Computed values

ordered Sn0.5Ge0.5O2 (No. 65), under biaxial strain of +3% in the (001) plane, other dimensions fixed by PET-OMat-S+D3(BJ) (machine-learned potential) → elastic strain energy 22.57 meV/atom, mean in-plane stress (negative in compression) 9.933 GPa
PbSb2O6-type CaSb2O6 (P-31m), -4.5% biaxial strain in the (0001) plane by rev-vdW-DF2 → elastic strain energy 55.24 meV/atom, mean in-plane stress (negative in compression) -14.82 GPa
antifluorite Mg2C, +1.5% isotropic strain within the (110) plane by r2SCAN+D4 → elastic strain energy 4.239 meV/atom, mean in-plane stress (negative in compression) 3.328 GPa
MgSiO3 post-perovskite, uniaxial [010] strain of +2% by rigid-ion Morse (force field) → elastic strain energy 3.682 meV/atom, uniaxial stress (tension positive) 6.727 GPa
Sc2SSe2 (No. 71), +1.5% isotropic strain within the (001) plane by PET-OMat-S+D3(BJ) (machine-learned potential) → elastic strain energy 5.011 meV/atom, mean in-plane stress (negative in compression) 2.340 GPa
AlAuHf (No. 216), -0.5% isotropic strain within the (001) plane by r2SCAN meta-GGA → elastic strain energy 0.670 meV/atom, mean in-plane stress (negative in compression) -1.055 GPa
wurtzite GaP (No. 186), under biaxial strain of -2.25% in the (11-20) plane, other dimensions fixed by DFT-LDA → elastic strain energy 15.13 meV/atom, mean in-plane stress (negative in compression) -5.585 GPa
Zn6TiO8 (Fm-3m), +0.75% uniaxial strain along [111] by rigid-ion Morse (force field) → elastic strain energy 0.455 meV/atom, uniaxial stress (tension positive) 1.942 GPa